DFT results

compound  case  theory  mean length of its O-Hf bonds to the surface (before the kick) [Å]  O-H bond length within the group (before the kick) [Å]  total Bader charge of the group (before the kick) [e]  Bader charge of the kicked O (before the kick) [e]  mean Bader charge of the Hf bonded to it (before the kick) [e]
HfO2(-111) (monoclinic), bare slab with 0.8 HBr per nm² added  recoil ejection of OH from the surface, T = 0 K, supercell area 1.31 nm², outward normal recoil of the whole OH species, with its O atom 1.11 Å deeper than the topmost atom and 2 O–Hf bonds to the surface  r²SCAN  2.16  0.97  -0.67  -1.32  2.63